DFT results

Compound; Symmetry; Case; Method; Remark; Result
Na2AlScTe4; P2/m, #10; -; DFT (PBEsol); -; B_0 36 GPa
TaTiCo6; Pmm2, #25; -; DFT (PBEsol); without LO-TO splitting; ω_max(Γ) 276 cm⁻¹
MnAgCuAl; F-43m, #216; -; mBEEF; -; net spin moment 0.98 μB per atom
HfRuSi; P-62m, #189; -; N12-SX; -; calculated VBM–CBM gap 0.00 eV
Ca3CdNb2O9; P-3m1, #164; -; optB86b-vdW; -; electron band mass 0.76 m₀
LaNbB4; P6/mmm, #191; -; DFT-LDA; -; calculated VBM–CBM gap 0.00 eV
Zn2Pb2SnSe5; I4/mmm, #139; at 4 GPa; DFT (PBEsol); -; calculated VBM–CBM gap 0.00 eV
Y2Pt3Pd3; Pmmm, #47; -; LDA (VWN); -; electronic DOS in a window of about ±0.2 eV centered on the Fermi energy 0.731 states/eV per atom